Simulation summary

We ran r2SCAN+rVV10 on PbAtBr$_2$ (C2/m) and found that its m$_e$* (DOS) is 5.2 mₑ, its N$_C$ (300 K) is 3e+20 per cm³, its energy separation to the next conduction band is 1.13 eV, its effective hole mass is 1.5 mₑ, its valence band DOS mass is 4.7 mₑ and its effective valence band density of states (300 K) is 2.5e+20 per cm³.